{"compound": "lanthanum copper telluride (LaCuTe)", "space_group": "P-6m2", "method": "r²SCAN+rVV10", "remark": "doubtful", "Fermi-surface average of v_F [10⁵ m/s]": 3.547}
{"compound": "WNi4", "space_group": "I4/m", "method": "TM", "remark": "doubtful: it includes the strain energy of another functional's geometry", "E_form [eV per atom]": -0.1}
{"compound": "gallium aluminum nitride (GaAl4N5)", "space_group": "Immm", "system": "at 3 GPa", "method": "PET-OMat-S (machine-learned potential)", "lattice thermal conductivity (κ_xx + κ_yy + κ_zz)/3 at room temperature [W/mK]": 23.68, "lattice thermal conductivity (κ_xx + κ_yy + κ_zz)/3 at room temperature with one isotope per element [W/mK]": 23.80}
{"compound": "SrCa2TeSe2", "space_group": "Cm", "method": "optB88-vdW", "remark": "doubtful: it includes the strain energy of another functional's geometry", "E_form [eV per atom]": -2.0}
{"compound": "MgCdTe2", "space_group": "P-4m2", "method": "DFT-PBEsol", "Γ-point frequency of the computational cell's topmost phonon branch [cm^-1]": 254.8, "ΔE_mix vs. F-43m CdTe and F-43m MgTe [meV/atom]": 2.888}
{"compound": "ilmenite-type zinc metasilicate", "space_group": "R-3", "measured": "ZnSiO3 (amorphous): refractive index 1.65 (at 589 nm)", "method": "HSE06+BSE", "refractive index n at 589 nm with electron-hole interaction": 1.914}
{"compound": "WTa2CN2", "space_group": "Cm", "method": "PET-MAD-S 1.6 (machine-learned potential)", "K_0 [GPa]": 278}
{"compound": "InGaPSb", "space_group": "R3m", "method": "DFT-r2SCAN", "volume [Å³ per atom]": 27}